Relaxed structures from a DFT study of these cases:
- an O vacancy with added 2 H near the interface of amorphous Al2O3 on ZnO(11-20)
- an O vacancy near the interface of amorphous Al2O3 on ZnO(11-20)

They can include metastable forms and reference structures, such as a clean host or a free molecule. Learned potentials proposed many of the starting structures, and made any amorphous part.

A periodic cell (Al50H2O138Zn64, charge +1, net moment 1 μB), relaxed in r2SCAN:
254
Lattice="11.2082 0 0 0 10.4233 0 0 0 24.4161" pbc="T T T"
Zn 7.515 2.667 0.278
O 3.923 7.165 0.516
O 9.659 1.75 0.599
Zn 3.816 5.166 0.611
O 7.56 10.059 0.577
Zn 9.551 10.211 0.589
O 7.564 4.579 0.733
Zn 1.862 2.621 0.799
O 1.865 4.618 0.756
O 9.467 7.275 0.85
Zn 1.975 7.916 0.762
Zn 7.639 7.936 0.79
O 1.986 9.816 0.808
Zn 3.733 0.074 0.929
O 3.776 2.082 0.851
Zn 9.316 5.247 0.936
O 6.72 2.077 2.188
Zn 4.821 7.807 2.238
Zn 6.727 0.122 2.286
Zn 10.351 2.526 2.261
O 4.736 4.65 2.278
Zn 6.63 5.209 2.252
O 6.68 7.194 2.326
O 4.877 9.794 2.327
O 10.385 9.776 2.337
O 1.039 1.966 2.396
Zn 4.879 2.68 2.392
O 10.419 4.52 2.366
O 1.131 7.183 2.436
Zn 10.492 7.822 2.42
Zn 1.035 10.402 2.358
Zn 1.046 5.231 2.467
Zn 7.626 2.615 3.839
O 3.916 1.962 3.947
O 9.484 1.961 3.933
O 7.601 4.592 3.887
O 3.927 7.202 3.9
Zn 7.643 7.808 3.912
O 7.626 9.787 3.874
Zn 2.039 2.567 3.982
O 2.042 4.547 3.996
Zn 3.884 5.227 3.95
Zn 9.478 5.167 3.984
O 9.5 7.148 3.988
Zn 2.066 7.837 4.018
O 2.042 9.804 3.979
Zn 3.917 10.401 3.953
Zn 9.491 10.409 3.957
O 6.727 1.953 5.491
Zn 10.454 2.557 5.539
O 4.842 4.561 5.544
Zn 6.709 5.178 5.516
O 6.717 7.152 5.521
Zn 4.855 7.785 5.544
Zn 6.722 10.4 5.511
O 1.115 1.944 5.606
Zn 4.859 2.578 5.56
O 10.46 4.535 5.564
Zn 1.115 5.168 5.618
O 1.134 7.148 5.619
Zn 10.478 7.776 5.569
O 4.862 9.759 5.552
O 10.452 9.753 5.558
Zn 1.109 10.393 5.597
Zn 7.685 2.522 7.111
O 7.683 4.503 7.086
Zn 7.706 7.772 7.083
O 7.684 9.739 7.104
O 3.942 1.926 7.171
O 9.553 1.906 7.178
Zn 2.071 2.546 7.218
O 2.07 4.524 7.211
Zn 9.549 5.132 7.199
Zn 3.928 5.159 7.182
O 3.944 7.135 7.174
O 9.558 7.115 7.186
Zn 2.081 7.766 7.23
O 2.062 9.741 7.192
Zn 3.93 10.37 7.17
Zn 9.552 10.353 7.209
O 6.767 1.867 8.738
Zn 6.739 5.115 8.681
O 6.746 7.091 8.651
Zn 6.75 10.314 8.739
Zn 4.906 2.531 8.774
Zn 10.507 2.487 8.794
O 4.87 4.517 8.8
O 10.509 4.468 8.786
Zn 4.883 7.737 8.802
Zn 10.551 7.729 8.767
O 4.881 9.711 8.764
O 10.491 9.701 8.821
Zn 1.143 10.359 8.821
O 1.181 1.915 8.864
Zn 1.163 5.108 8.855
O 1.199 7.094 8.87
O 7.729 4.402 10.208
Zn 7.754 7.649 10.233
Zn 7.749 2.434 10.332
O 9.602 7.029 10.34
O 7.727 9.601 10.296
O 9.613 1.787 10.422
O 4.01 1.897 10.39
Zn 9.584 5.034 10.421
Zn 3.949 5.138 10.427
O 2.068 9.684 10.396
Zn 3.927 10.328 10.373
Zn 2.142 2.517 10.491
O 2.079 4.517 10.486
O 4.038 7.122 10.478
Zn 2.141 7.72 10.481
Zn 9.6 10.218 10.518
H 6.713 6.688 11.175
Zn 6.87 5.101 11.848
O 4.948 9.666 11.929
O 6.795 1.777 11.989
Zn 10.649 2.358 11.994
O 10.507 4.342 12.044
Zn 10.404 7.579 12.047
Zn 6.821 10.178 11.987
O 1.311 1.765 12.137
Zn 4.901 2.481 12.056
O 4.959 4.516 12.067
Zn 1.196 10.218 12.123
Zn 1.153 5.079 12.199
O 1.177 7.144 12.209
Zn 4.987 7.679 12.177
O 10.51 9.566 12.191
O 7.958 4.092 13.038
O 9.018 6.473 13.08
H 6.318 7.247 13.232
O 8.041 9.26 13.158
O 2.66 9.397 13.192
O 9.281 1.506 13.401
O 3.74 1.593 13.355
Al 7.726 2.412 13.391
O 2.469 4.161 13.362
O 3.696 6.746 13.374
Al 4.154 10.302 13.502
Al 9.59 4.819 13.584
Al 4.018 5.004 13.561
Al 2.254 7.75 13.553
Al 2.186 2.386 13.771
Al 7.928 7.644 13.833
Al 9.568 9.96 13.86
O 0.546 2.881 14.322
O 0.13 5.558 14.301
O 5.503 9.973 14.498
O 11.059 0.248 14.604
O 9.812 8.257 14.748
O 6.78 1.993 14.807
Al 10.374 1.957 14.818
O 4.899 4.213 14.847
O 9.461 3.714 15.028
Al 11.107 7.067 15.136
O 1.298 8.135 15.052
Al 1.245 4.359 15.27
Al 6.763 0.265 15.403
O 7.534 7.377 15.534
O 8.534 10.34 15.541
O 2.399 0.391 15.687
O 2.485 2.989 15.742
O 2.694 5.552 15.704
Al 0.972 9.868 15.698
Al 6.139 3.226 15.938
Al 3.75 4.156 16.242
O 6.845 4.867 16.267
O 4.939 7.709 16.346
Al 9.005 7.873 16.377
Al 6.265 6.526 16.506
O 10.113 1.856 16.579
Al 9.915 3.614 16.744
O 10.316 6.71 16.657
Al 3.143 1.508 16.849
O 0.307 4.4 16.828
O 4.623 2.686 16.916
Al 3.41 6.747 16.99
O 6.318 0.072 17.09
Al 9.441 0.249 17.091
O 11.046 9.731 17.179
O 7.249 2.745 17.343
O 4.521 5.372 17.464
Al 4.996 9.126 17.632
O 1.709 6.822 17.731
O 3.896 0.065 17.837
O 8.733 8.794 17.817
Al 7.388 4.569 17.936
Al 0.174 5.912 17.983
O 9.161 4.434 18.144
O 7.133 6.551 18.098
Al 6.995 1.269 18.239
O 2.116 1.611 18.419
O 3.84 7.904 18.428
O 8.66 0.777 18.618
O 2.749 4.16 18.876
Al 7.543 8.067 18.931
Al 11.027 9.034 18.853
Al 4.475 4.491 19.035
Al 1.297 3.049 19.12
O 10.679 7.298 19.142
Al 2.79 0.145 19.183
O 6.222 4.141 19.24
Al 2.314 7.673 19.156
O 6.106 9.096 19.159
O 1.572 9.263 19.29
O 10.842 2.381 19.388
O 0.358 4.742 19.386
Al 9.941 3.948 19.738
O 6.261 1.469 19.93
Al 9.653 1.267 20.104
O 10.343 9.951 20.213
O 8.614 2.785 20.33
Al 6.934 3.125 20.533
O 2.145 6.65 20.495
O 8.137 7.72 20.544
Al 5.689 10.253 20.453
Al 9.788 6.95 20.648
Al 2.309 4.815 20.676
O 3.878 10.309 20.651
O 4.168 4.741 20.784
O 1.747 3.049 20.885
O 9.455 5.225 20.916
O 6.851 4.386 21.811
O 11.005 7.61 21.788
O 6.615 9.648 21.839
O 1.354 0.174 22.042
O 10.111 1.186 21.993
Al 10.851 9.941 21.969
Al 5.258 5.086 22.106
Al 7.08 7.777 22.133
Al 1.628 1.979 22.217
O 5.432 6.845 22.152
Al 1.58 7.089 22.156
Al 3.11 10.116 22.337
O 1.823 5.271 22.376
Al 8.612 4.94 22.503
O 2.902 8.276 22.544
O 3.28 1.582 22.731
O 8.438 6.77 22.831
O 8.737 3.294 23.127
Al 10.1 2.281 23.384
Al 4.551 7.926 23.406
O 10.151 9.216 23.45
O 0.655 2.789 23.51
O 4.613 4.171 23.507
O 6.11 1.572 23.633
O 10.284 5.296 23.599
Al 10.213 7.351 23.558
O 4.493 9.813 23.569
Al 6.341 10.163 23.6
Al 4.541 2.396 23.672
Al 0.83 5.056 23.775
O 6.362 8.253 23.819
O 0.854 6.971 23.93

A periodic cell (Al50H2O138Zn64, charge +2), relaxed in r2SCAN:
254
Lattice="11.2082 0 0 0 10.4233 0 0 0 24.4161" pbc="T T T"
Zn 7.504 2.698 0.262
O 3.908 7.162 0.53
O 9.679 1.741 0.594
Zn 3.802 5.164 0.63
O 7.556 10.062 0.6
Zn 9.549 10.208 0.596
O 7.54 4.615 0.68
Zn 1.857 2.618 0.812
O 1.852 4.606 0.766
Zn 1.96 7.91 0.772
Zn 7.637 7.943 0.836
O 1.973 9.816 0.792
O 3.769 2.079 0.869
O 9.463 7.272 0.864
Zn 3.716 0.073 0.953
Zn 9.293 5.247 0.964
O 6.718 2.098 2.187
Zn 6.628 5.215 2.235
Zn 4.813 7.814 2.248
Zn 6.72 0.144 2.302
Zn 10.338 2.53 2.26
O 4.723 4.659 2.29
O 4.871 9.805 2.34
O 10.374 9.777 2.348
Zn 1.022 10.405 2.347
O 1.027 1.967 2.403
Zn 4.877 2.696 2.403
O 10.403 4.524 2.385
O 1.113 7.186 2.441
O 6.666 7.208 2.352
Zn 10.475 7.825 2.442
Zn 1.029 5.236 2.471
Zn 7.615 2.645 3.84
O 9.47 1.981 3.94
O 7.583 4.613 3.906
O 3.899 7.221 3.904
Zn 7.623 7.828 3.932
O 7.612 9.81 3.894
Zn 3.9 0.001 3.951
Zn 9.478 0.006 3.955
O 3.902 1.983 3.957
Zn 2.024 2.587 3.98
O 2.021 4.565 4.011
Zn 3.868 5.245 3.951
Zn 9.455 5.186 3.997
O 9.481 7.166 4.015
Zn 2.04 7.855 4.016
O 2.027 9.822 3.981
Zn 6.707 0.022 5.512
O 6.714 1.996 5.511
Zn 10.433 2.596 5.534
Zn 6.687 5.208 5.525
O 6.689 7.185 5.549
Zn 4.835 7.825 5.519
Zn 1.086 0.001 5.583
O 1.093 1.975 5.612
Zn 4.844 2.618 5.555
O 4.817 4.595 5.562
O 10.433 4.573 5.598
Zn 1.091 5.199 5.618
O 1.101 7.179 5.626
Zn 10.443 7.808 5.59
O 4.848 9.798 5.559
O 10.432 9.784 5.572
Zn 3.907 0.002 7.148
Zn 7.668 2.607 7.109
O 7.647 4.583 7.144
Zn 7.647 7.821 7.091
O 7.651 9.791 7.133
O 3.922 1.977 7.183
O 9.528 1.963 7.19
Zn 2.051 2.594 7.203
O 2.049 4.569 7.229
Zn 3.904 5.215 7.179
Zn 9.517 5.193 7.213
O 3.936 7.192 7.172
O 9.507 7.18 7.24
Zn 2.075 7.816 7.197
O 2.045 9.789 7.198
Zn 9.52 10.412 7.189
Zn 6.716 0.037 8.719
Zn 4.89 2.627 8.75
Zn 6.719 5.187 8.746
Zn 1.121 0.005 8.8
O 6.757 2 8.772
Zn 10.479 2.584 8.777
O 4.847 4.602 8.817
O 10.466 4.56 8.834
O 1.169 7.134 8.836
O 6.738 7.178 8.782
Zn 4.866 7.833 8.762
Zn 10.563 7.795 8.756
O 4.865 9.8 8.773
O 10.469 9.763 8.815
O 1.146 1.979 8.869
Zn 1.137 5.149 8.855
Zn 8.017 7.9 9.979
Zn 3.884 0.062 10.316
O 7.733 9.758 10.274
O 9.585 1.947 10.44
O 3.982 2.028 10.391
Zn 7.712 2.582 10.376
O 7.657 4.582 10.353
Zn 3.941 5.159 10.448
O 3.936 7.15 10.39
Zn 2.045 7.776 10.423
O 2.058 9.741 10.392
Zn 2.103 2.604 10.471
O 2.054 4.593 10.516
Zn 9.553 5.103 10.479
O 9.675 7.112 10.461
Zn 9.602 10.404 10.463
H 6.224 7.109 11.275
H 6.636 7.345 11.868
O 4.873 9.824 11.919
O 6.738 1.713 11.96
Zn 10.651 2.427 12.006
Zn 4.394 7.991 12.046
Zn 6.783 10.127 11.96
O 1.324 1.834 12.141
Zn 4.897 2.519 12.054
O 10.486 4.408 12.096
O 4.993 4.604 12.127
Zn 6.954 5 12.138
Zn 10.525 7.766 12.071
O 10.515 9.732 12.097
Zn 1.223 10.296 12.113
Zn 1.119 5.124 12.216
O 1.212 7.183 12.245
O 8.059 3.79 13.052
O 8.467 6.195 13.092
O 7.984 9.169 13.136
O 2.672 9.381 13.196
O 9.293 1.401 13.419
O 3.744 1.655 13.39
Al 7.695 2.182 13.38
O 2.45 4.227 13.407
O 3.723 6.813 13.429
Al 9.506 4.726 13.641
Al 4.017 5.053 13.606
Al 2.222 7.757 13.643
Al 4.118 10.369 13.578
Al 2.181 2.433 13.772
Al 9.595 9.959 13.775
Al 8.233 7.653 13.995
O 9.967 8.093 14.208
O 0.53 2.865 14.335
O 0.081 5.563 14.339
O 5.477 9.888 14.492
O 11.089 0.185 14.6
O 6.74 1.862 14.807
Al 10.379 1.892 14.833
O 4.934 4.244 14.876
O 9.484 3.664 15.113
O 1.295 8.116 15.134
Al 11.062 7.083 15.161
Al 1.244 4.369 15.259
Al 6.785 0.119 15.39
O 8.568 10.215 15.481
O 7.579 7.267 15.565
O 2.455 0.364 15.656
O 2.49 2.992 15.728
O 2.727 5.557 15.722
Al 1.002 9.864 15.734
Al 6.118 3.132 15.907
Al 3.753 4.145 16.266
O 6.871 4.763 16.393
O 4.949 7.672 16.355
O 10.132 1.75 16.593
Al 6.199 6.411 16.58
O 10.274 6.676 16.663
Al 3.151 1.486 16.849
Al 10.028 3.514 16.785
O 4.619 2.663 16.902
O 0.364 4.389 16.856
Al 8.689 7.328 16.949
Al 3.419 6.746 17.008
Al 9.442 0.095 17.075
O 6.348 10.339 17.078
O 11.106 9.69 17.188
O 7.208 2.518 17.303
O 4.597 5.391 17.474
Al 5.001 9.099 17.644
O 3.907 0.047 17.848
O 1.731 6.823 17.756
Al 7.446 4.149 17.931
O 8.824 8.802 17.882
Al 0.228 5.886 18.022
O 7.301 6.786 18.02
O 9.182 4.336 18.132
Al 6.979 1.095 18.288
O 2.122 1.594 18.401
O 3.881 7.875 18.457
O 8.666 0.706 18.622
O 2.79 4.149 18.835
Al 11.037 8.992 18.857
Al 4.511 4.478 19.049
Al 1.327 3.034 19.123
O 10.655 7.244 19.142
Al 7.566 8.263 19.053
Al 2.79 0.137 19.199
O 6.261 4.087 19.235
Al 2.352 7.666 19.193
O 6.088 9.178 19.222
O 1.588 9.24 19.3
O 10.863 2.362 19.387
O 0.381 4.713 19.404
Al 9.96 3.921 19.773
O 6.257 1.451 19.964
Al 9.672 1.233 20.096
O 10.361 9.917 20.211
O 8.611 2.756 20.28
O 2.155 6.626 20.508
Al 6.948 3.09 20.595
O 8.145 7.752 20.597
Al 5.647 10.281 20.551
Al 2.336 4.802 20.701
Al 9.779 6.93 20.691
O 3.849 10.315 20.681
O 4.195 4.738 20.78
O 1.799 3.03 20.871
O 9.448 5.202 20.924
O 6.847 4.379 21.82
O 11.016 7.6 21.79
O 6.614 9.649 21.882
O 10.111 1.167 21.973
Al 10.852 9.921 21.978
O 1.345 0.172 22.051
Al 5.262 5.083 22.134
Al 1.63 1.976 22.222
O 5.434 6.843 22.172
Al 1.579 7.07 22.179
Al 7.08 7.773 22.194
O 1.824 5.248 22.384
Al 3.086 10.107 22.382
Al 8.624 4.923 22.551
O 2.897 8.264 22.552
O 3.27 1.573 22.755
O 8.455 6.762 22.832
O 8.732 3.256 23.088
Al 10.092 2.263 23.374
Al 4.545 7.921 23.432
O 0.646 2.805 23.489
O 4.593 4.167 23.514
O 10.147 9.203 23.455
O 6.099 1.571 23.632
O 10.273 5.278 23.609
Al 10.214 7.34 23.582
O 4.487 9.804 23.587
Al 6.335 10.162 23.642
Al 4.53 2.393 23.694
Al 0.817 5.016 23.778
O 0.849 6.948 23.936
O 6.358 8.243 23.855

A periodic cell (Al50H2O138Zn64), relaxed in r2SCAN:
254
Lattice="11.2082 0 0 0 10.4233 0 0 0 24.4161" pbc="T T T"
Zn 7.508 2.712 0.261
O 3.922 7.172 0.513
O 9.672 1.743 0.602
Zn 3.814 5.173 0.621
O 7.552 10.068 0.585
Zn 9.544 10.212 0.595
O 7.534 4.622 0.707
O 3.767 2.094 0.849
Zn 1.85 2.63 0.8
O 1.855 4.63 0.763
Zn 1.977 7.928 0.772
Zn 7.632 7.943 0.809
O 1.976 9.83 0.804
Zn 3.723 0.087 0.93
Zn 9.29 5.258 0.949
O 9.465 7.289 0.851
O 6.71 2.104 2.187
Zn 4.812 7.827 2.243
Zn 6.716 0.15 2.29
Zn 10.332 2.541 2.264
O 4.713 4.666 2.289
Zn 6.621 5.224 2.257
O 6.664 7.22 2.332
O 4.863 9.818 2.33
O 10.37 9.789 2.348
O 1.025 1.984 2.398
Zn 4.868 2.702 2.397
O 10.395 4.537 2.38
O 1.115 7.197 2.43
Zn 10.476 7.835 2.433
Zn 1.017 10.421 2.353
Zn 1.022 5.246 2.474
Zn 3.89 0.006 3.949
O 3.892 1.989 3.946
O 9.458 1.987 3.935
Zn 7.598 2.648 3.853
O 7.568 4.618 3.92
O 3.892 7.227 3.883
Zn 7.612 7.834 3.927
O 7.598 9.819 3.885
Zn 9.464 0.012 3.961
Zn 2.015 2.594 3.987
O 2.009 4.572 4.01
Zn 9.441 5.191 4
Zn 3.857 5.252 3.955
O 9.472 7.171 3.987
Zn 2.035 7.86 4.021
O 2.015 9.829 3.981
Zn 6.689 0.013 5.521
O 6.696 1.991 5.508
Zn 10.415 2.591 5.548
O 6.674 7.189 5.524
Zn 4.817 7.818 5.526
O 4.827 9.794 5.55
O 1.078 1.973 5.603
Zn 4.827 2.614 5.565
O 4.8 4.591 5.554
O 10.412 4.568 5.593
Zn 1.068 5.199 5.625
Zn 6.673 5.213 5.556
O 1.084 7.178 5.606
Zn 10.428 7.809 5.578
O 10.414 9.788 5.57
Zn 1.071 10.421 5.594
Zn 7.642 2.58 7.134
O 3.872 7.172 7.131
Zn 7.639 7.818 7.104
O 7.632 9.794 7.126
O 9.509 1.95 7.183
O 3.896 1.959 7.171
Zn 2.026 2.584 7.217
O 2.011 4.56 7.229
O 7.622 4.554 7.153
Zn 3.875 5.197 7.186
Zn 9.487 5.178 7.226
O 9.492 7.157 7.178
Zn 2.011 7.792 7.23
O 2.018 9.771 7.195
Zn 3.885 10.402 7.162
Zn 9.5 10.397 7.213
O 6.69 7.15 8.672
Zn 4.832 7.782 8.739
O 6.742 1.958 8.784
Zn 10.441 2.543 8.806
Zn 4.872 2.576 8.765
O 10.414 4.521 8.842
O 4.825 4.55 8.788
Zn 6.696 5.18 8.775
O 1.072 7.124 8.84
Zn 10.426 7.771 8.784
O 10.435 9.748 8.83
O 4.845 9.762 8.756
Zn 1.084 10.395 8.81
Zn 6.712 10.401 8.765
O 1.116 1.951 8.854
Zn 1.079 5.14 8.867
O 3.855 7.11 10.316
Zn 7.636 7.758 10.283
O 7.69 9.719 10.317
Zn 3.875 10.382 10.35
O 3.974 1.942 10.386
O 9.541 1.858 10.434
Zn 7.68 2.578 10.398
O 7.587 4.572 10.406
Zn 3.91 5.133 10.42
O 9.487 7.089 10.373
Zn 2.015 7.756 10.43
O 2.017 9.723 10.388
Zn 2.104 2.546 10.459
O 2.033 4.532 10.476
Zn 9.488 5.087 10.499
Zn 9.552 10.284 10.523
H 6.417 7.257 11.332
Zn 4.858 7.724 11.891
O 4.903 9.709 11.899
O 6.769 1.77 12.025
Zn 10.626 2.356 11.977
Zn 4.894 2.507 12.049
O 10.54 4.328 12.044
Zn 10.399 7.597 12.035
Zn 6.805 10.148 12.044
O 1.297 1.779 12.115
O 4.915 4.532 12.072
Zn 1.162 10.229 12.13
Zn 1.16 5.093 12.2
Zn 6.812 5.194 12.183
O 1.176 7.159 12.216
O 10.478 9.58 12.181
O 8.053 4.029 13.078
O 9.176 6.427 13.127
O 8.019 9.111 13.174
O 2.639 9.425 13.191
O 3.763 6.801 13.308
O 9.285 1.453 13.418
O 3.736 1.599 13.351
Al 7.742 2.371 13.403
O 2.478 4.173 13.373
H 6.608 6.483 13.396
Al 2.287 7.763 13.533
Al 4.15 10.309 13.484
Al 9.67 4.759 13.614
Al 4.021 5.043 13.587
Al 2.184 2.395 13.702
Al 7.945 7.47 13.832
Al 9.56 9.897 13.868
O 0.58 2.839 14.344
O 0.198 5.509 14.33
O 5.524 9.97 14.455
O 11.077 0.209 14.595
Al 10.399 1.913 14.825
O 6.811 1.962 14.832
O 4.932 4.198 14.836
O 9.896 8.248 14.768
O 9.527 3.677 15.069
Al 11.162 7.034 15.13
O 1.358 8.102 15.058
Al 1.287 4.322 15.289
Al 6.778 0.23 15.398
O 8.548 10.292 15.541
O 7.602 7.367 15.564
O 2.422 0.356 15.724
O 2.765 5.553 15.667
Al 0.996 9.837 15.692
O 2.513 2.988 15.783
Al 6.173 3.209 15.941
Al 3.796 4.141 16.24
O 6.87 4.853 16.277
O 4.991 7.695 16.351
Al 9.079 7.88 16.371
Al 6.326 6.521 16.51
O 10.142 1.806 16.593
O 10.368 6.687 16.659
Al 9.967 3.567 16.777
Al 3.163 1.502 16.854
O 4.662 2.665 16.912
O 0.357 4.363 16.864
Al 3.45 6.733 16.981
O 6.34 0.051 17.086
Al 9.453 0.211 17.1
O 11.064 9.695 17.176
O 7.279 2.733 17.354
O 4.536 5.351 17.476
Al 5.023 9.117 17.637
O 1.748 6.787 17.73
O 8.767 8.777 17.823
O 3.935 0.064 17.856
Al 7.416 4.55 17.946
Al 0.203 5.892 17.992
O 7.154 6.531 18.119
Al 7.011 1.256 18.24
O 9.193 4.42 18.151
O 2.138 1.597 18.43
O 3.865 7.896 18.417
O 8.671 0.756 18.622
O 2.768 4.144 18.89
Al 7.569 8.054 18.931
Al 11.052 9.016 18.855
Al 4.491 4.482 19.049
Al 1.317 3.038 19.122
O 10.705 7.281 19.148
Al 2.341 7.656 19.148
Al 2.812 0.132 19.187
O 6.239 4.127 19.247
O 6.131 9.085 19.163
O 1.599 9.245 19.282
O 10.856 2.377 19.378
O 0.384 4.737 19.413
Al 9.96 3.943 19.754
O 6.278 1.459 19.931
Al 9.671 1.259 20.101
O 10.369 9.944 20.204
O 8.631 2.776 20.324
Al 6.954 3.116 20.544
O 2.166 6.647 20.496
O 8.158 7.724 20.547
Al 5.707 10.245 20.455
Al 2.31 4.808 20.68
Al 9.803 6.946 20.656
O 3.897 10.298 20.655
O 4.177 4.74 20.794
O 1.755 3.038 20.891
O 9.468 5.222 20.925
O 6.861 4.378 21.818
O 11.02 7.628 21.786
O 6.63 9.65 21.843
O 1.367 0.16 22.038
O 10.127 1.174 21.985
Al 10.864 9.925 21.967
Al 5.271 5.084 22.114
Al 7.095 7.779 22.139
Al 1.633 1.965 22.221
O 5.447 6.844 22.153
Al 1.593 7.094 22.154
Al 3.124 10.113 22.34
O 1.815 5.273 22.375
Al 8.63 4.936 22.524
O 2.919 8.274 22.539
O 3.288 1.576 22.728
O 8.455 6.775 22.825
O 8.763 3.291 23.123
Al 10.106 2.268 23.385
Al 4.564 7.926 23.409
O 0.663 2.767 23.513
O 4.609 4.176 23.51
O 10.149 9.219 23.451
O 6.109 1.58 23.628
O 10.29 5.312 23.611
Al 10.213 7.357 23.567
O 4.501 9.814 23.575
Al 6.346 10.169 23.606
Al 4.539 2.4 23.675
Al 0.832 5.084 23.785
O 6.372 8.255 23.818
O 0.864 6.988 23.926
